Within DFT-r2SCAN, Rb₂Sn₂O₃ (space group R-3m) is found to have a mean on-site force constant Φii of Rb of 36 N/m, a mean on-site force constant Φii of Sn of 245 N/m and a mean on-site force constant Φii of O of 142 N/m.

CsEuAsS₃ (space group P2₁/c) was studied in r2SCAN+rVV10, where its mean on-site force constant Φii of Cs equals 32 N/m, its mean on-site force constant Φii of Eu equals 71 N/m, its mean on-site force constant Φii of As equals 185 N/m and its mean on-site force constant Φii of S equals 98 N/m.